Computed values

Crystal  Case  Functional  Remark  Result
gas-phase reaction between Ti(CH3)Cl3 and SiF2 yielding the insertion product Ti(SiClF2)(CH3)Cl2  -  ωB97X-D3(BJ)  -  q(Ti) (Hirshfeld, product) 0.40 e; q(Si) (Hirshfeld, product) 0.36 e
amorphous-phase SrTiO3  reaction Sr-O + HF → Sr-F + H-O of one molecule with one Sr-O bond, at one 2.65 Å bond picked as typical, with the attacked Sr bonded to 7 O, and the leaving O to 1 Ti and 3 Sr at angles of 101°, 116° and 125° to the bond, in the product  r²SCAN+rVV10  a learned potential made the glass; other bonds change too; the molecule falls apart with no barrier  distance between the attacked Sr and the leaving O 3.75 Å; distance from the molecule-derived F to the attacked Sr site 2.42 Å; interatomic distance between the reacting molecule's F and the migrating H 1.54 Å; separation between the departing oxygen and the hydrogen being transferred 0.99 Å
splitting of surface-bound N2O into surface-bound NO and one N adatom on Mo(110) with C6H5C2H5 preadsorbed at an areal density of 1.7 nm⁻²  1.75 nm² cell, PhEt: ethylbenzene  harmonic transition-state theory on rev-vdW-DF2  this method missed its lab check on clean surfaces' barriers; the search may have missed a lower arrangement of the layer  log10(k_rev/s⁻¹) at 300 °C, per site at unit coverages -10.3; log10 of the probability of reaction per impinging gas molecule at 300 °C, provided the layer does not block it 0.0
the gas-phase dissociative electron attachment e⁻ + MnEt(CO)5 → Mn(CO)5⁻ + C2H5  -  B2GP-PLYP-D3(BJ)//ωB97X-D3(BJ)  not checked against measurements; the double hybrid and the other functionals disagree  reaction threshold energy from thermochemistry at 0 K -2.13 eV
gas-phase dissociative electron attachment e⁻ + SiCl3(hfac) → SiCl3⁻ + hfac  hfac: hexafluoroacetylacetonato  B2GP-PLYP-D3(BJ)//ωB97X-D3(BJ)  not checked against measurements  reaction threshold energy from thermochemistry at 0 K 1.52 eV
reaction Si3H8* + Cl* → SiH3SiH2SiH2* + HCl* on Ru/Si-terminated CsCl-type RuSi(110) precovered with 7.2 Cl per nm²  0.97 nm² cell  harmonic transition-state theory on RPBE//rev-vdW-DF2  the surface itself rearranges; the layer rearranges into a higher form than its reference, and a lower one may exist; it may split as it lands; the barrier may be too high, as the path starts above the reactants' lowest state; the barrier may be too low, as DFT didn't follow the whole path  log10 of the forward rate constant in s⁻¹ at 200 °C, per site at unit coverages -9.2; log10 of the forward rate constant in s⁻¹ at 300 °C, per site at unit coverages -5.1; log10 of the forward rate constant in s⁻¹ at 400 °C, per site at unit coverages -2.3
wurtzite AlN  (Li_Al–Y_Al) defect complex, charge -1, spin 1/2, about Cs symmetry, nucleus: N with 3 Al at 1.82 to 1.84 Å and 1 Li at 1.95 Å, 3.08 Å from the atom with the most spin, mean of 2 alike  r²SCAN on HSE06 geometries  -  N↑ − N↓ in the atom's Voronoi cell 0.083 electrons
vapor-phase conversion of CoCl2 and SiH2Cl2 into CoHCl and SiHCl3 by exchange of ligands  -  r²SCAN-D4//ωB97X-D3(BJ)  not checked against measurements; the saddle lies below the separated products  Δ‡H at 298 K (quartet path, vs. separated reactants) 36.8 kJ/mol